1. MnCu₅ in #65: r2SCAN+rVV10 density of states within about 0.2 eV of the Fermi level 0.351 states/eV per atom, spin polarisation near the Fermi level -15.24 %, largest spin moment on one atom 3.980 μB
2. BeAg₂I₄ in #121: DFT (LDA) mean electron effective mass 0.23 electron masses
3. Ca₂In₃GaTe₈ in #6, biaxially strained by +2.4% in the (010) plane: DFT-PBEsol lowest optical phonon at the zone centre (negative if imaginary) 23.98 cm⁻¹
4. ZnPbSn₂P₃Sb in #1, biaxially strained by +1% in the (100) plane: DFT-PBEsol energy relative to the unstrained cell 0.645 meV/atom, mean in-plane stress, positive in tension 0.374 GPa